DFT results

Within r²SCAN molecular dynamics, the recoil ejection of HfF from the surface of m-HfO2(001), bare and reconstructed, then with O replaced by 2 F at 0.9 per nm² (kick along the outward normal to the group HfF as a whole with ligands that it shared with its neighbours, which has 5 Hf-O and 1 F-Hf bonds to the surface and whose Hf lies 1.20 Å below the highest atom, 1.06 nm² cell at 0 K, one trajectory after a recoil of 18.98 eV) is found to have an angle of its flight from the normal (as the HfFO2 comes clear) of 36 degrees, a kinetic energy of its lateral motion (as the HfFO2 comes clear) of 0.76 eV, a kinetic energy of its rotation and vibration (as the HfFO2 comes clear) of 1.31 eV, a kinetic energy of the slab (as the HfFO2 comes clear) of 1.63 eV and a largest displacement in the slab (as the HfFO2 comes clear) of 1.13 Å.